DFT results

Within r2SCAN ΔSCF on r2SCAN+rVV10 geometries, a surface Ti atom (bonded to 5 N, and to Cl of the adsorbate; 0.1 Å below the adsorbate-free surface's top heavy atom; one of 3 alike) beside reacted PCl3 (split into Cl2P (on Ti) and Cl (on Ti)) on pristine TiN(100) (adsorbed at an areal density of 0.86/nm²) (remark: its lab check passed, but had no case like this; its calibration, in a metal, may not carry over; other products may be lower) is found to have a Ti 2p3/2 core-level binding energy relative to E_F (calibrated against one experimental peak) of 454.94 eV.

Within ωB97X-D3(BJ), the gas-phase proton-transfer reaction Al(CH3)ClF + HF → AlClF2 + CH4 is found to have an entropy change of the reaction at 298 K and 1 bar of -17.8 J/(mol K) and a ZPE contribution to the enthalpy of reaction of 6.2 kJ mol⁻¹.